amorphous InGaZnO4 of low density (5.24 g/cm³), In atom (bonded to 4 O at 2.04 to 2.10 Å), defect-free, quenched sample 8; LAK on r2SCAN geometries (remark: such values missed their lab check, which had only other elements; a learned potential made the glass); nuclear quadrupole interaction constant C_Q(¹¹⁵In) -201 MHz